rock-salt aluminum arsenide (001), d_slab = 5.2 Å
functional: DFT (r2SCAN)
N(E) within ~0.2 eV of EF: 0.419 states/eV per atom

HfTiSi2, (100) film, about 7 Å thick (on the ordered crystal's own axes), with Ta for the outermost Ti
functional: revPBE
N(E) within ~0.2 eV of EF: 0.609 states/eV per atom

RuFe2Ni (P4/mmm)
functional: DFT (PBEsol)
N(E) within ~0.2 eV of EF: 1.204 states/eV per atom
spin polarization near the Fermi level: -12.31 %
highest spin moment of any atom: 2.240 Bohr magnetons

Ge₂P₂Te (P3̄m1)
functional: optB88-vdW
N(E) within ~0.2 eV of EF: 0.432 states/eV per atom